First-principles data

* gaseous Pd(NH2)(acac), name: (acetylacetonato)(amido)palladium: binary-encounter-Bethe (BEB) theory on G0W0 levels//ωB97X-D3(BJ) (remark: not checked against measurements) ⟨σ_ion v⟩ for Maxwellian electrons at kT_e = 2 eV 8.9e-16 m³/s, ⟨σ_ion v⟩ for Maxwellian electrons at kT_e = 3 eV 6.2e-15 m³/s, ⟨σ_ion v⟩ for Maxwellian electrons at kT_e = 5 eV 3.6e-14 m³/s, ⟨σ_ion v⟩ for Maxwellian electrons at kT_e = 10 eV 1.8e-13 m³/s
* gaseous Te(NEtMe)2, name: bis(ethylmethylamido)tellurium: binary-encounter-Bethe (BEB) theory on G0W0 levels//ωB97X-D3(BJ) (remark: not checked against measurements) ⟨σ_ion v⟩ for Maxwellian electrons at kT_e = 2 eV 1.5e-15 m³/s, ⟨σ_ion v⟩ for Maxwellian electrons at kT_e = 3 eV 9.2e-15 m³/s, ⟨σ_ion v⟩ for Maxwellian electrons at kT_e = 5 eV 4.9e-14 m³/s, ⟨σ_ion v⟩ for Maxwellian electrons at kT_e = 10 eV 2.2e-13 m³/s
* gaseous WOF4(AsH3), name: (arsine)tetrafluorooxotungsten: binary-encounter-Bethe (BEB) theory on G0W0 levels//ωB97X-D3(BJ) (remark: not checked against measurements) ⟨σ_ion v⟩ for Maxwellian electrons at kT_e = 2 eV 1.1e-16 m³/s, ⟨σ_ion v⟩ for Maxwellian electrons at kT_e = 3 eV 1.3e-15 m³/s, ⟨σ_ion v⟩ for Maxwellian electrons at kT_e = 5 eV 1.2e-14 m³/s, ⟨σ_ion v⟩ for Maxwellian electrons at kT_e = 10 eV 7.8e-14 m³/s
* gaseous MoO2(acac), name: (acetylacetonato)dioxomolybdenum: binary-encounter-Bethe (BEB) theory on G0W0 levels//ωB97X-D3(BJ) (remark: not checked against measurements) ⟨σ_ion v⟩ for Maxwellian electrons at kT_e = 2 eV 5.1e-16 m³/s, ⟨σ_ion v⟩ for Maxwellian electrons at kT_e = 3 eV 4e-15 m³/s, ⟨σ_ion v⟩ for Maxwellian electrons at kT_e = 5 eV 2.6e-14 m³/s, ⟨σ_ion v⟩ for Maxwellian electrons at kT_e = 10 eV 1.4e-13 m³/s
* gaseous MoCl(NCMe)2, name: bis(acetonitrile)chloromolybdenum: binary-encounter-Bethe (BEB) theory on G0W0 levels//ωB97X-D3(BJ) (remark: not checked against measurements) ⟨σ_ion v⟩ for Maxwellian electrons at kT_e = 2 eV 7.7e-16 m³/s, ⟨σ_ion v⟩ for Maxwellian electrons at kT_e = 3 eV 5.4e-15 m³/s, ⟨σ_ion v⟩ for Maxwellian electrons at kT_e = 5 eV 3.2e-14 m³/s, ⟨σ_ion v⟩ for Maxwellian electrons at kT_e = 10 eV 1.6e-13 m³/s
* gaseous GeF4, name: germanium tetrafluoride: binary-encounter-Bethe (BEB) theory on G0W0 levels//ωB97X-D3(BJ) (remark: not checked against measurements) ⟨σ_ion v⟩ for Maxwellian electrons at kT_e = 2 eV 9.6e-18 m³/s, ⟨σ_ion v⟩ for Maxwellian electrons at kT_e = 3 eV 2.1e-16 m³/s, ⟨σ_ion v⟩ for Maxwellian electrons at kT_e = 5 eV 2.9e-15 m³/s, ⟨σ_ion v⟩ for Maxwellian electrons at kT_e = 10 eV 2.6e-14 m³/s
* gaseous Mg(SiMe3)2, name: bis(trimethylsilyl)magnesium: binary-encounter-Bethe (BEB) theory on G0W0 levels//ωB97X-D3(BJ) (remark: not checked against measurements) ⟨σ_ion v⟩ for Maxwellian electrons at kT_e = 2 eV 1.7e-15 m³/s, ⟨σ_ion v⟩ for Maxwellian electrons at kT_e = 3 eV 1.1e-14 m³/s, ⟨σ_ion v⟩ for Maxwellian electrons at kT_e = 5 eV 5.7e-14 m³/s, ⟨σ_ion v⟩ for Maxwellian electrons at kT_e = 10 eV 2.6e-13 m³/s
* gaseous Ru(CO)3(thf), name: tricarbonyl(tetrahydrofuran)ruthenium: binary-encounter-Bethe (BEB) theory on G0W0 levels//ωB97X-D3(BJ) (remark: not checked against measurements) ⟨σ_ion v⟩ for Maxwellian electrons at kT_e = 2 eV 1.4e-15 m³/s, ⟨σ_ion v⟩ for Maxwellian electrons at kT_e = 3 eV 8.1e-15 m³/s, ⟨σ_ion v⟩ for Maxwellian electrons at kT_e = 5 eV 4.2e-14 m³/s, ⟨σ_ion v⟩ for Maxwellian electrons at kT_e = 10 eV 2e-13 m³/s
* gaseous SiF3(Me-amd), name: (N,N'-dimethylacetamidinato)trifluorosilane: binary-encounter-Bethe (BEB) theory on G0W0 levels//ωB97X-D3(BJ) (remark: not checked against measurements) ⟨σ_ion v⟩ for Maxwellian electrons at kT_e = 2 eV 2.6e-16 m³/s, ⟨σ_ion v⟩ for Maxwellian electrons at kT_e = 3 eV 2.3e-15 m³/s, ⟨σ_ion v⟩ for Maxwellian electrons at kT_e = 5 eV 1.8e-14 m³/s, ⟨σ_ion v⟩ for Maxwellian electrons at kT_e = 10 eV 1.1e-13 m³/s
* gaseous Mo(CO)2(PMe3), name: dicarbonyl(trimethylphosphine)molybdenum: binary-encounter-Bethe (BEB) theory on G0W0 levels//ωB97X-D3(BJ) (remark: not checked against measurements) ⟨σ_ion v⟩ for Maxwellian electrons at kT_e = 2 eV 2.5e-15 m³/s, ⟨σ_ion v⟩ for Maxwellian electrons at kT_e = 3 eV 1.2e-14 m³/s, ⟨σ_ion v⟩ for Maxwellian electrons at kT_e = 5 eV 5.5e-14 m³/s, ⟨σ_ion v⟩ for Maxwellian electrons at kT_e = 10 eV 2.3e-13 m³/s
* gaseous Al(acac)2, name: bis(acetylacetonato)aluminium: binary-encounter-Bethe (BEB) theory on G0W0 levels//ωB97X-D3(BJ) (remark: not checked against measurements) ⟨σ_ion v⟩ for Maxwellian electrons at kT_e = 2 eV 2.3e-15 m³/s, ⟨σ_ion v⟩ for Maxwellian electrons at kT_e = 3 eV 1.1e-14 m³/s, ⟨σ_ion v⟩ for Maxwellian electrons at kT_e = 5 eV 5.2e-14 m³/s, ⟨σ_ion v⟩ for Maxwellian electrons at kT_e = 10 eV 2.4e-13 m³/s
* gaseous GaClBr2, name: dibromochlorogallium: binary-encounter-Bethe (BEB) theory on G0W0 levels//ωB97X-D3(BJ) (remark: not checked against measurements) ⟨σ_ion v⟩ for Maxwellian electrons at kT_e = 2 eV 3.2e-16 m³/s, ⟨σ_ion v⟩ for Maxwellian electrons at kT_e = 3 eV 3e-15 m³/s, ⟨σ_ion v⟩ for Maxwellian electrons at kT_e = 5 eV 2.1e-14 m³/s, ⟨σ_ion v⟩ for Maxwellian electrons at kT_e = 10 eV 1.1e-13 m³/s
* gaseous CoCp(vtms), name: (cyclopentadienyl)(vinyltrimethylsilane)cobalt: binary-encounter-Bethe (BEB) theory on Hartree-Fock orbitals with an ωB97M-V threshold (remark: not checked against measurements) ⟨σ_ion v⟩ for Maxwellian electrons at kT_e = 2 eV 1.1e-15 m³/s, ⟨σ_ion v⟩ for Maxwellian electrons at kT_e = 3 eV 7e-15 m³/s, ⟨σ_ion v⟩ for Maxwellian electrons at kT_e = 5 eV 4.1e-14 m³/s, ⟨σ_ion v⟩ for Maxwellian electrons at kT_e = 10 eV 2e-13 m³/s
* gaseous Al(SiMe3)Cl, name: chloro(trimethylsilyl)aluminium: binary-encounter-Bethe (BEB) theory on G0W0 levels//ωB97X-D3(BJ) (remark: not checked against measurements) ⟨σ_ion v⟩ for Maxwellian electrons at kT_e = 2 eV 1e-15 m³/s, ⟨σ_ion v⟩ for Maxwellian electrons at kT_e = 3 eV 6.4e-15 m³/s, ⟨σ_ion v⟩ for Maxwellian electrons at kT_e = 5 eV 3.5e-14 m³/s, ⟨σ_ion v⟩ for Maxwellian electrons at kT_e = 10 eV 1.6e-13 m³/s
* gaseous GeH2(NMe2), name: (dimethylamido)dihydridogermanium: binary-encounter-Bethe (BEB) theory on G0W0 levels//ωB97X-D3(BJ) (remark: not checked against measurements) ⟨σ_ion v⟩ for Maxwellian electrons at kT_e = 2 eV 6.7e-16 m³/s, ⟨σ_ion v⟩ for Maxwellian electrons at kT_e = 3 eV 4.1e-15 m³/s, ⟨σ_ion v⟩ for Maxwellian electrons at kT_e = 5 eV 2.2e-14 m³/s, ⟨σ_ion v⟩ for Maxwellian electrons at kT_e = 10 eV 1e-13 m³/s
* gaseous Sn(allyl)2, name: bis(allyl)tin: binary-encounter-Bethe (BEB) theory on G0W0 levels//ωB97X-D3(BJ) (remark: not checked against measurements) ⟨σ_ion v⟩ for Maxwellian electrons at kT_e = 2 eV 1.3e-15 m³/s, ⟨σ_ion v⟩ for Maxwellian electrons at kT_e = 3 eV 7.7e-15 m³/s, ⟨σ_ion v⟩ for Maxwellian electrons at kT_e = 5 eV 4e-14 m³/s, ⟨σ_ion v⟩ for Maxwellian electrons at kT_e = 10 eV 1.7e-13 m³/s